DFT results

CaNi4Sn2 (I4/mcm), Fe substituting for Ni, 1 in 16
functional: r2SCAN+rVV10
density of states within about 0.4 eV of the Fermi level: 0.652 states/eV per atom
spin polarisation near the Fermi level: -10.13 %
largest spin moment on one atom: 2.998 μB

Sc5BiTe4 (Immm), neutral N interstitial, 30-atom cell
functional: HSE06 hybrid DFT
density of states within about 0.4 eV of the Fermi level: 0.474 states/eV per atom

Ba8IrSr6 (R-3), neutral carbon interstitial defect, periodic cell with 30 atoms
functional: optPBE-vdW
density of states within about 0.4 eV of the Fermi level: 1.236 states/eV per atom

Ag4Au5Zn4 (P-1), neutral gold self-interstitial, periodic cell with 26 atoms
functional: HSE06 hybrid DFT
remark: doubtful: the cell, or its vacuum, may be too small for this result
density of states within about 0.4 eV of the Fermi level: 0.217 states/eV per atom

Al2GeRh2 (P-3m1)
functional: MS0
density of states within about 0.4 eV of the Fermi level: 0.406 states/eV per atom

MAX-phase CGaTi2, gallium-site vanadium, V doping level: 25%
functional: HSE06 hybrid DFT
density of states within about 0.4 eV of the Fermi level: 0.363 states/eV per atom

CrNiP2Sr (I-4m2)
functional: HSE06 hybrid DFT
density of states within about 0.4 eV of the Fermi level: 0.416 states/eV per atom

AuBaGe (P63/mmc), neutral gold antisite on the germanium site, periodic cell with 24 atoms
functional: GGA-PBEsol
density of states within about 0.4 eV of the Fermi level: 0.627 states/eV per atom

Mo2Ta3 (R-3m), tantalum-site vanadium (next to 7 Mo and 7 Ta), substituted fraction x = 1/21
functional: r2SCAN+D3(BJ)-ATM
density of states within about 0.4 eV of the Fermi level: 0.739 states/eV per atom

LaPt4Pd (P-6m2), Li substituting for Pd, 1 in 6
functional: SG4
density of states within about 0.4 eV of the Fermi level: 0.663 states/eV per atom

LaNbSi3 (P63/mmc)
functional: GGA-PBEsol
density of states within about 0.4 eV of the Fermi level: 0.422 states/eV per atom

Ag2Au3In4 (P3m1), neutral indium antisite on the silver site (10-fold site), periodic cell with 36 atoms
functional: optB88-vdW
density of states within about 0.4 eV of the Fermi level: 0.346 states/eV per atom

FeGa12Mn (Amm2), gallium-site aluminum (next to 1 Fe and 10 Ga), substituted fraction x = 1/24
functional: r2SCAN meta-GGA
remark: doubtful: the cells may differ in a second way, such as a distortion that only some of them made, so their differences needn't come from the stated change
density of states within about 0.4 eV of the Fermi level: 0.309 states/eV per atom

GaPt2Sc3 (Immm)
functional: r2SCAN meta-GGA
density of states within about 0.4 eV of the Fermi level: 0.520 states/eV per atom

RhRuVZn (F-43m)
functional: HSE06 hybrid DFT
density of states within about 0.4 eV of the Fermi level: 0.277 states/eV per atom

Cu3Sr5 (Fmmm), copper-site silver (site 3 of 3), substituted fraction x = 1/12
functional: GGA-PBEsol
density of states within about 0.4 eV of the Fermi level: 0.684 states/eV per atom